{"formula": "SnP", "sg": "P3̄m1", "case": "Bi replacing Sn, 1 in 18", "xc": "rev-vdW-DF2", "remark": "doubtful: it includes the strain energy of another functional's geometry", "substitution energy [eV]": 0.64}
{"formula": "ordered LuTa₀.₅Nb₀.₅O₄", "sg": "P2", "case": "P replacing O (site 2 of 4), 1 in 16", "xc": "SevenNet-l3i5+D3(BJ) (machine-learned potential)", "substitution energy [eV]": 6.92}